DFT results

With r2SCAN-D4/SMD//B3LYP-D4, we obtain for H3PO4-induced Si–O bond scission in Si(CH3)(OH)2–OSi(OH)3 (low-k OSG cluster model) in water (associative attack at 1 molar etchant, with 3 more water molecules included explicitly) (remark: this method missed its lab check; the change with temperature is unreliable) a log₁₀(k_TST/s⁻¹) per bond (80 °C, [etchant] = 1 M) of -0.1 and a log₁₀(k_TST/s⁻¹) per bond (160 °C, [etchant] = 1 M) of 0.1.
With PBE0-D3(BJ)/SMD//B3LYP-D4, we obtain for the attack by the O atom of aqueous NH2OH on TiO2 (modeled by the Ti(OH)3-OTi(OH)3 cluster) with rupture of the Ti–O bond (3 additional explicit water molecules, 1 M etchant, direct pathway without adduct formation) (remark: this method missed its lab check; the change with temperature is unreliable; rough, as its top isn't a saddle; a lower path may exist; the metal has fewer neighbors than in many solids, so may react far more easily than its film; the metal may hold too few waters; ωB97M-V's barriers on metals are below measured ones; forms with a further bridge, which can be much lower, were left out) a log₁₀(k_TST/s⁻¹) per bond (80 °C, [etchant] = 1 M) of 6.8.
With r2SCAN-D4/SMD//B3LYP-D4, we obtain for the aqueous cleavage of the Zn-O bond of Zn(OH)(H2O)2-OSn(OH)3 (a cluster model of an oxide of In, Ga, Zn or Sn, such as IGZO or ITO) by H2O2 (keeping its O-O bond) (plus 3 explicit H2O, etchant conc. 1 M, route beginning with attachment of the incoming group to the metal) (remark: this method missed its lab check; the change with temperature is unreliable; the metal has fewer neighbors than in many solids, so may react far more easily than its film; the metal may hold too few waters; ωB97M-V's barriers on metals are below measured ones; forms with a further bridge, which can be much lower, were left out) a log₁₀(k_TST/s⁻¹) per bond (80 °C, [etchant] = 1 M) of 9.5.
Calculations on Ge-H scission by OH⁻ (aq., Ge(SiH3)2(OH)-H cluster for SiGe) (associative attack at 1 molar etchant, with 3 more water molecules included explicitly) with PBE0-D3(BJ)/SMD//B3LYP-D4 (remark: this method missed its lab check; the change with temperature is unreliable; rough, as its top isn't a saddle; ωB97M-V's barriers for Ge and SiGe are far above those from measured etch rates) yield a log₁₀(k_TST/s⁻¹) per bond (80 °C, [etchant] = 1 M) of -3.7.
With ωB97M-V/C-PCM//B3LYP-D4, we obtain for Ge-Ge bond cleavage in GeH(OH)2-GeH3 (a cluster model of germanium) by OH⁻ in aqueous solution (associative attack at 1 molar etchant, with 3 more water molecules included explicitly) (remark: this method missed its lab check; the change with temperature is unreliable; ωB97M-V's barriers for Ge and SiGe are far above those from measured etch rates) a log₁₀(k_TST/s⁻¹) per bond (80 °C, [etchant] = 1 M) of 2.3.
With ωB97M-V/C-PCM//B3LYP-D4, we obtain for HF-assisted hydrolysis of the Si–N bond in the silicon nitride cluster model Si(NH2)2(OH)-NHSiH3 in aqueous solution (associative attack at 1 molar etchant, with 3 more water molecules included explicitly) (remark: this method missed its lab check; the change with temperature is unreliable; probably overstates the barrier, as another protonated group would leave first; ωB97M-V's Si-N barriers are far below those from measured etch rates) a log₁₀(k_TST/s⁻¹) per bond (80 °C, [etchant] = 1 M) of 4.0.
Calculations on the aqueous cleavage of the Si-O bond of Si(OH)2-O in the ring Si(OH)2O(SiH2O) (a cluster model of strained SiO2) by water (helped by H3PO4) (associative attack at 1 molar etchant, with 3 more water molecules included explicitly) with PBE0-D3(BJ)/SMD//B3LYP-D4 (remark: this method missed its lab check; the change with temperature is unreliable) yield a log₁₀(k_TST/s⁻¹) per bond (80 °C, [etchant] = 1 M) of 6.1 and a log₁₀(k_TST/s⁻¹) per bond (160 °C, [etchant] = 1 M) of 5.4.
Calculations on the aqueous oxidation of the Si-Si bond of Si(OSiH3)(SiH3)(OH)-SiH3 (a cluster model of silicon with oxygen) by H2O2 (explicit solvation by 3 extra waters, 1 molar etchant, oxidation in more than one elementary step) with LC-ωPBE-D3(BJ)/SMD//B3LYP-D4 (remark: this method missed its lab check; the change with temperature is unreliable) yield a log₁₀(k_TST/s⁻¹) per bond (80 °C, [etchant] = 1 M) of -5.8.
With DLPNO-CCSD(T)/CBS//B3LYP-D4 plus ωB97M-V/SMD solvation, we obtain for aqueous Ge-Si scission with HF as the etching species (GeH3-SiH3 cluster for SiGe) (3 additional explicit water molecules, 1 M etchant, direct pathway without adduct formation) (remark: this method missed its lab check; the change with temperature is unreliable; ωB97M-V's barriers for Ge and SiGe are far above those from measured etch rates) a log₁₀(k_TST/s⁻¹) per bond (80 °C, [etchant] = 1 M) of -15.9.
With r2SCAN-D4/SMD//B3LYP-D4, we obtain for the aqueous oxidation of the Si-C bond of SiF3-CH3 (a cluster model of a low-k organosilicate) by peracetic acid (explicit solvation by 3 extra waters, 1 molar etchant, oxidation in more than one elementary step) (remark: this method missed its lab check; the change with temperature is unreliable) a log₁₀(k_TST/s⁻¹) per bond (80 °C, [etchant] = 1 M) of -0.1.
Calculations on aqueous-phase Si–F bond cleavage by H2O in a SiH(SiH3)2–F cluster representing silicon after halogen etching (model with 3 extra explicit waters, reacting associatively in pure water) with DLPNO-CCSD(T)/CBS//B3LYP-D4 plus ωB97M-V/SMD solvation (remark: this method missed its lab check; the change with temperature is unreliable) yield a lg(k/s⁻¹) per bond from Eyring theory in pure H2O at 80 °C of -1.4 and a lg(k/s⁻¹) per bond from Eyring theory in pure H2O at 160 °C of -0.4.
With DLPNO-CCSD(T)/CBS//B3LYP-D4 plus ωB97M-V/SMD solvation, we obtain for the Si-O bond-breaking step for hydridosilsesquioxane (cluster model SiH2(OH)-OSiH3) reacting with the HF/H3O⁺ pair in water (associative route in 1 M pre-associated etchant with 3 extra explicit solvent waters) (remark: this method missed its lab check; the change with temperature is unreliable) a log₁₀(k_TST/s⁻¹) per bond (80 °C, [preassociated etchant] = 1 M) of 1.4.
Calculations on aqueous Ta-O scission with H2SO4 as the etching species (TaO(OH)2-OTaO(OH)2 cluster for Ta2O5) (3 more waters included explicitly, 1 mol dm⁻³ etchant with its components already associated, metal first takes up the new ligand) with ωB97M-V/C-PCM//B3LYP-D4 (remark: this method missed its lab check; the change with temperature is unreliable; the metal has fewer neighbors than in many solids, so may react far more easily than its film; the metal may hold too few waters; ωB97M-V's barriers on metals are below measured ones; forms with a further bridge, which can be much lower, were left out) yield a log₁₀(k_TST/s⁻¹) per bond (80 °C, [preassociated etchant] = 1 M) of 1.2 and a log₁₀(k_TST/s⁻¹) per bond (160 °C, [preassociated etchant] = 1 M) of 3.3.
Calculations on the aqueous cleavage of the Si-O bond of Si(CH=CH2)(OH)2-OSiH3 (a cluster model of a low-k film or a silane's monolayer) by water (helped by H3PO4) (associative attack at 1 molar etchant, with 3 more water molecules included explicitly) with ωB97M-V/C-PCM//B3LYP-D4 (remark: this method missed its lab check; the change with temperature is unreliable) yield a log₁₀(k_TST/s⁻¹) per bond (80 °C, [etchant] = 1 M) of -3.3 and a log₁₀(k_TST/s⁻¹) per bond (160 °C, [etchant] = 1 M) of -2.6.
Calculations on the aqueous cleavage of the Si-O bond of Si(OH)2-O in the ring Si(OH)2O(SiH2O) (a cluster model of strained SiO2) by F⁻ (associative attack at 1 molar etchant, with 3 more water molecules included explicitly) with r2SCAN-D4/SMD//B3LYP-D4 (remark: this method missed its lab check; the change with temperature is unreliable) yield a log₁₀(k_TST/s⁻¹) per bond (80 °C, [etchant] = 1 M) of 8.8.
Calculations on the aqueous cleavage of the Si-O bond of Si(OH)2-O in the ring Si(OH)2O(Si(OH)2O)2 (a cluster model of strained SiO2) by HF (associative attack at 1 molar etchant, with 3 more water molecules included explicitly) with ωB97M-V/C-PCM//B3LYP-D4 (remark: this method missed its lab check; the change with temperature is unreliable) yield a log₁₀(k_TST/s⁻¹) per bond (80 °C, [etchant] = 1 M) of 2.8.
With ωB97M-V/C-PCM//B3LYP-D4, we obtain for the Si-O bond-breaking step in the wet etch of Si(CH3)3-OSiH3 (cluster model of an organosilicate low-k dielectric) by aqueous OH⁻ with N(CH3)4⁺ (associative route in 1 M pre-associated etchant with 3 extra explicit solvent waters) (remark: this method missed its lab check; the change with temperature is unreliable) a log₁₀(k_TST/s⁻¹) per bond (80 °C, [preassociated etchant] = 1 M) of 2.2.
Calculations on the aqueous cleavage of the Y-O bond of Y(OH)2(H2O)-OY(OH)2(H2O) (a cluster model of Y2O3) by HF2⁻ (3 further explicit waters, etchant at 1 mol/L, a path on which the metal first binds the new group) with ωB97M-V/C-PCM//B3LYP-D4 (remark: this method missed its lab check; the change with temperature is unreliable; the metal has fewer neighbors than in many solids, so may react far more easily than its film; the metal may hold too few waters; ωB97M-V's barriers on metals are below measured ones; forms with a further bridge, which can be much lower, were left out) yield a log₁₀(k_TST/s⁻¹) per bond (80 °C, [etchant] = 1 M) of 3.2.
Calculations on the aqueous cleavage of the In-O bond of [In(OH)3-OSi(OH)3]⁻ (a cluster model of a silicate of In) by acid hydrolysis with H3O⁺ (with 3 extra water molecules treated explicitly, 1 mol L⁻¹ etchant, via hydrolysis) with LC-ωPBE-D3(BJ)/SMD//B3LYP-D4 (remark: this method missed its lab check; the change with temperature is unreliable; the metal has fewer neighbors than in many solids, so may react far more easily than its film; the metal may hold too few waters; ωB97M-V's barriers on metals are below measured ones; forms with a further bridge, which can be much lower, were left out) yield a log₁₀(k_TST/s⁻¹) per bond (80 °C, [etchant] = 1 M) of 7.1 and a log₁₀(k_TST/s⁻¹) per bond (160 °C, [etchant] = 1 M) of 8.1.
With r2SCAN-D4/SMD//B3LYP-D4, we obtain for the aqueous reaction between the HF2⁻ anion and SiH(SiH3)2-H (a cluster analogue of silicon) that breaks the Si–H bond (associative attack at 1 molar etchant, with 3 more water molecules included explicitly) (remark: this method missed its lab check; the change with temperature is unreliable) a log₁₀(k_TST/s⁻¹) per bond (80 °C, [etchant] = 1 M) of 1.5.
With LC-ωPBE-D3(BJ)/SMD//B3LYP-D4, we obtain for the aqueous cleavage of the Ge-Ge bond of Ge(GeH3)(SiH3)(OH)-GeH3 (a cluster model of SiGe) by F⁻ (3 further explicit waters, etchant at 1 mol/L, direct path with no adduct) (remark: this method missed its lab check; the change with temperature is unreliable; ωB97M-V's barriers for Ge and SiGe are far above those from measured etch rates) a log₁₀(k_TST/s⁻¹) per bond (80 °C, [etchant] = 1 M) of -10.4.
Calculations on the aqueous cleavage of the Si-N bond of Si(NH2)3-NH2 (a cluster model of silicon nitride) by water (helped by NH4⁺) (associative attack at 1 molar etchant, with 3 more water molecules included explicitly) with PBE0-D3(BJ)/SMD//B3LYP-D4 (remark: this method missed its lab check; the change with temperature is unreliable; ωB97M-V's Si-N barriers are far below those from measured etch rates) yield a log₁₀(k_TST/s⁻¹) per bond (80 °C, [etchant] = 1 M) of 5.8.
With PBE0-D3(BJ)/SMD//B3LYP-D4, we obtain for Si–O bond cleavage in Si(OSiH3)F2-OSiH3 (a cluster model of SiO2) by H2O2 in aqueous solution with the reagent's O–O bond left intact (associative attack at 1 molar etchant, with 3 more water molecules included explicitly) (remark: this method missed its lab check; the change with temperature is unreliable) a log₁₀(k_TST/s⁻¹) per bond (80 °C, [etchant] = 1 M) of -0.2.
With r2SCAN-D4/SMD//B3LYP-D4, we obtain for the aqueous cleavage of the Si-C bond of Si(CH2SiH3)F2-CH2SiH3 (a cluster model of SiC or SiCO) by HF (3 further explicit waters, etchant at 1 mol/L, associative path) (remark: this method missed its lab check; the change with temperature is unreliable) a log₁₀(k_TST/s⁻¹) per bond (80 °C, [etchant] = 1 M) of -9.7.